Calculated properties

r2SCAN run on Sc₂HfZn₆ in P6/mmm, No. 191 finished: net magnetic moment μ = 0.09 μB/atom
r2SCAN run on RhPd₃Si₄ in Pm, No. 6 finished: bulk modulus = 176 GPa
r2SCAN run on Sr₂AlTaO₆ in P4/mmm, No. 123 finished: in-plane (ab) electron effective mass = 0.30 m₀
r²SCAN+rVV10 run on galena (PbS) finished: DOS effective mass m_d* of the conduction band = 0.45 m₀, N_c at 300 K = 7.5e+18 cm^-3, energy distance from the lowest conduction band to the next = 1.50 eV, effective hole mass = 0.16 m₀, m_h* (DOS) = 0.39 m₀, effective DOS N_v (T = 300 K) = 6e+18 cm^-3 [experiment: hole mass 0.1 m_e (halite, density-of-states)]
r²SCAN+rVV10 run on NH₄PO₂N₂H₄ in P2₁/c, No. 14 finished: DOS effective mass m_d* of the conduction band = 0.51 m₀, N_c at 300 K = 9.2e+18 cm^-3, energy distance from the lowest conduction band to the next = 1.90 eV, effective hole mass = 6.7 m₀, m_h* (DOS) = 6.0 m₀, effective DOS N_v (T = 300 K) = 3.7e+20 cm^-3
r2SCAN run on LiSr₂Pt₂Al in Ibam, No. 72 finished: plasma frequency ω_p = 2.68 eV, √⟨v_F²⟩ = 4.51 ×10⁵ m/s, ρ·λ = 33.7 ×10⁻¹⁶ Ω m², minimum unscreened plasma frequency = 1.81 eV, maximum plasma frequency = 3.27 eV, ρ × λ (best axis) = 24.1 ×10⁻¹⁶ Ω m²
r²SCAN shifted to the HSE06 gap run on Ag₂HgSiO₄ in Fmm2, No. 42 finished: index of refraction for a-polarized light (589 nm) = 2.10, refractive index along the b axis at 589 nm = 2.13, index of refraction for c-polarized light (589 nm) = 2.26
r2SCAN run on Sr₂Pd₃Sn₂ in C2/m, No. 12 finished: main component V_zz of the EFG tensor at Sr = -5.50 ×10²¹ V/m², electric field gradient asymmetry η at the strontium nucleus = 0.67, magnitude of C_Q(Sr) = 40.5 MHz, highest Sr NQR frequency = 6.51 MHz, main component V_zz of the EFG tensor at Sn = -6.45 ×10²¹ V/m², electric field gradient asymmetry η at the tin nucleus = 0.34
r2SCAN run on Hf₂PdZn₆ in P3̄m1, No. 164 finished: bulk resistivity times mean free path along the axis where the product is largest = 20.3 ×10⁻¹⁶ Ω m²
GW (G0W0@r²SCAN) run on CaW₂O₆ in C2/m, No. 12 finished: computed min. direct gap = 1.62 eV, absolute energy difference between the majority- and minority-spin VBMs = 3.54 eV, energy separation between the spin-up and spin-down conduction band minima = 0.12 eV, Z_VBM = 0.71, quasiparticle renormalization factor Z at the CBM = 0.71
HSE06 run on RbPdPSe₄ in I4/mcm, No. 140 finished: computed min. direct gap = 2.39 eV, computed band gap including spin-orbit coupling = 2.14 eV
r2SCAN run on LaNiAgP₂ in P4/nmm, No. 129 finished: La 5d PDOS at E_F (states/eV/La atom) = 0.11, La 4f PDOS at E_F (states/eV/La atom) = 0.078, Ni 3d PDOS at E_F (states/eV/Ni atom) = 0.53, Ag 4d PDOS at E_F (states/eV/Ag atom) = 0.028, P 3p PDOS at E_F (states/eV/P atom) = 0.22